First-principles data

SevenNet-l3i5 (machine-learned potential) run on tetragonal Zn2SeS (P-4m2) finished: K0 = 65 GPa
PET-OMat-S (machine-learned potential) run on monoclinic Nb5VN3 (Cm) finished: K0 = 237 GPa
MACE-MPA-0+D3(BJ) (machine-learned potential) run on trigonal Al4In4Te2Se3S3 (P3m1) finished: K0 = 30 GPa
DFT-PBEsol run on byströmite (magnesium antimonate) finished: K0 = 173 GPa
DFT-PBEsol run on D019 Mg3Sn finished: K0 = 44 GPa
SevenNet-0 (machine-learned potential) run on orthorhombic Hf2CSi (Imm2) finished: K0 = 149 GPa
PET-MAD-S 1.6 (machine-learned potential) run on NaAgCo2O4 (C2/m) finished: K0 = 168 GPa
PET-OMat-S (machine-learned potential) run on ScAl2B5N8 (Cm) finished: K0 = 245 GPa
PET-MAD-S 1.6 (machine-learned potential) run on In3GaSb4 (Cm) finished: K0 = 44 GPa
PET-MAD-S 1.6 (machine-learned potential) run on Ga3AlN3P (Cm) finished: K0 = 154 GPa
PET-OMAD-S (machine-learned potential) run on NaLiS (F-43m) finished: K0 = 44 GPa
DFT-PBEsol run on tetragonal Al3PAs2 (I-4m2) finished: K0 = 77 GPa